Computed values

Formula & Symmetry & System & Theory & Result \\
\hline
SnI2Cl6 & No. 2 & - & r2SCAN+rVV10 & cell volume per atom 30.6 Å³ per atom \\
ScAl3C3 & P63/mmc & - & r²SCAN & heat of formation -0.48 eV atom⁻¹ \\
Mg3Al6Pb2C5 & No. 164 & ISPIN = 1 & r2SCAN+rVV10 & density 5.10 g/cm³; cohesive energy of the solid 4.70 eV atom⁻¹; density of states at the Fermi energy 0.088 per eV per atom \\
ZnAl & No. 194 & - & r²SCAN & hyperbolic window width ΔE 0.00 eV; C* value in CIELAB colour space 1; L* 96; a* (CIE 1976 L*a*b*) -1; b* (yellowness/blueness) 1; lowest principal plasma energy 9.02 eV \\